Simulation summary

crystal; symmetry; method; remark; energy relative to the composition-weighted average of Ba2GeSe2Te2 and Ba2GeSe2S2 in their P21/m forms [meV per atom]
Ba4Ge2Se4Te3S; Pm; RPBE; doubtful: it includes the strain energy of another functional's geometry; 4.620